| formula | symmetry | system | functional | remark | result |
|---|---|---|---|---|---|
| γ-Ba4Ta2O9 | P63/m | La_Ba center, Wyckoff site 2b, x = 0, y = 0, z = 0, growth conditions minimizing the defect formation energy | r²SCAN with HSE06 band edges | further charges may be stable | defect formation energy of the +1 charge state for EF at the valence band edge -3.56 eV; defect formation energy of the 0 charge state for EF at the valence band edge 1.21 eV |
| CdGeAsP | I212121 | - | DFT-r2SCAN | - | effective mass of the hole polaron 0.21 mₑ |
| Mg3Nb2O8 | Cmce | interstitial Nb | r²SCAN with HSE06 band edges | - | (5+/4+) transition level above the valence band 2.45 eV; (5+/4+) transition level below the conduction band 3.66 eV; (2+/+) double donor level above the valence band 4.00 eV; (2+/+) double donor level below the conduction band 2.11 eV; (−/2−) double acceptor level above the valence band 5.56 eV; (−/2−) double acceptor level below the conduction band 0.55 eV |
| TiZnAl | Imma | - | r²SCAN + SOC | - | magnetocrystalline anisotropy constant 0.017 MJ/m³; MAE 0.0048 meV per magnetic atom |
| Ba3EuTa2O9 | P-3m1 | - | r²SCAN+U | - | Curie–Weiss temperature -0.65 K |
| SrCa3Si2 | Pmc21 | - | r²SCAN + SOC | The undoped crystal's own electrons and holes change the coefficient by 10 μV/K or more up to 10¹⁸ per cm³ at 600 K and up to 10¹⁹ at 900 K, and the second set's often at heavier doping and lower temperature too. Those values, of which some even have their sign reversed, hang on the gap, and on giving electrons and holes the same relaxation time. r2SCAN usually makes a gap too narrow. HSE06 gives these bands a gap of 0.81 eV | S (undoped, 300 K) -484 μV/K |
| K3Sr2IrO6 | C2/m | 193Ir Mössbauer resonance | DFT-r2SCAN | - | Ir quadrupole splitting 3.23 mm/s; principal component of the electric field gradient at the iridium site 21.0 ×10²¹ V/m²; iridium electric field gradient (EFG) asymmetry parameter 0.07 |
| KHg2MnCl8 | P-1 | - | r²SCAN+U+rVV10 | - | principal component of the electric field gradient at the mercury site 18.0 ×10²¹ V/m²; mercury electric field gradient (EFG) asymmetry parameter 0.49 |
| GaAl2N3 | Cm | - | DFT-r2SCAN | signs depend on the cell's orientation | second-order non-linear optical coefficient d33 0.20 pm/V; second-order non-linear optical coefficient d31 -0.09 pm/V; second-order non-linear optical coefficient d12 -0.06 pm/V |
| Ba5As2OS | Cmc21 | conduction-band electrons | r²SCAN + SOC | The undoped crystal's own electrons and holes change the coefficient by 10 μV/K or more up to 10¹⁸ per cm³ at 900 K, and the second set's often at heavier doping and lower temperature too. Those values hang on the gap, and on giving electrons and holes the same relaxation time. r2SCAN usually makes a gap too narrow. HSE06 gives these bands a gap of 1.12 eV | S (900 K, doping 1e+21 cm⁻³) -53 μV/K |
| Ba3CaTi2O8 | P-3m1 | conduction-band electrons | HSE06 + SOC | - | S (900 K, doping 1e+18 cm⁻³) -581 μV/K; S (900 K, doping 1e+19 cm⁻³) -385 μV/K; S (900 K, doping 1e+20 cm⁻³) -210 μV/K; S (900 K, doping 1e+21 cm⁻³) -129 μV/K |
| Pd3AuAs8 | R-3 | - | DFT-r2SCAN | - | principal component of the electric field gradient at the gold site -1.29 ×10²¹ V/m²; gold electric field gradient (EFG) asymmetry parameter 0.00; unsigned quadrupole coupling constant (QCC) of Au 17.1 MHz; highest zero-field quadrupole resonance frequency of the Au nuclei 8.55 MHz |
| C14H13ClHgN4O3 | Cc | - | r²SCAN+rVV10 | - | principal component of the electric field gradient at the mercury site -65.4 ×10²¹ V/m²; mercury electric field gradient (EFG) asymmetry parameter 0.27; unsigned quadrupole coupling constant (QCC) of Hg 612 MHz; highest zero-field quadrupole resonance frequency of the Hg nuclei 310 MHz |
| Ca3La4O9 | R3 | conduction-band electrons | HSE06 + SOC | - | S (300 K, doping 1e+21 cm⁻³) -16 μV/K |
| V3Rh3Pd2 | Pmmm | - | r²SCAN + SOC | - | magnetocrystalline anisotropy constant 0.081 MJ/m³; MAE 0.019 meV per magnetic atom |
| Hf2MnAu | P4/mmm | - | r²SCAN + SOC | - | magnetocrystalline anisotropy constant 1.30 MJ/m³; MAE 0.60 meV per magnetic atom |